Calculated properties

## magnesium selenide MgSe2 (R-3m, #166), neutral antisite Mg on the Se sublattice (MgSe), supercell of 24 atoms, under selenium-rich conditions
PET-OMAD-S (machine-learned potential) results
ΔE_f: 3.60 eV

## Ti7Al intermetallic (Fm-3m, #225), neutral Ti-site vacancy (VTi) (next to 2 Al and 10 Ti), supercell of 32 atoms, under titanium-rich conditions
hybrid DFT (HSE06) results
remark: doubtful: it includes the strain energy of another functional's geometry
ΔE_f: 2.22 eV

## Y3CuAg2 intermetallic (P4/mmm, #123)
PET-OMAD-S (machine-learned potential) results
isotropic shear modulus μ (Hill approximation): 29.30 GPa
Young's modulus (Voigt–Reuss–Hill average): 77.09 GPa
elastic stiffness c11: 98.54 GPa
elastic stiffness c12: 53.35 GPa
elastic stiffness c13: 55.97 GPa
elastic stiffness c33: 98.77 GPa

## elpasolite F6KNiRb2, neutral K-site vacancy (VK), 40 atoms per supercell, pure elements as reference
DFT (r2SCAN) results
ΔE_f: 3.77 eV

## Cu3Zn (I4/mmm), Ni substituting for Cu (site 2 of 2), 1 in 24
DFT (r2SCAN) results
ΔE_sub: -0.07 eV

## bct Sn (I4/mmm, #139), (001) facet, film thickness 21.9 Å
optB86b-vdW results
vacuum work function: 4.15 eV
lab value: Sn (I41/amd): work function = 4.5 eV

## hafnium titanium nitride HfTi2N3 (C2/m, #12)
WC results
formation energy from the elements: -2.15 eV/atom

## A15 AlMo3, Pd atom occupying an Al lattice site (PdAl), 1 of 8 replaced
r²SCAN+SOC results
density of electronic states g(E) within roughly 0.4 eV on either side of the Fermi level: 0.486 states/eV per atom